First-principles data

Crystal; Space group; Case; Method; Remark; net spin magnetization integrated over the cell [μ_B]; Highest spin magnetic moment among all atomic sites [μ_B]
Mg3BN3; P63/mmc; Nb substituting for Mg (3-fold site), 1 in 24; PBEsol; doubtful: the moment doesn't fit the electron count, so bands are partly filled on this k-mesh; 2; 0.746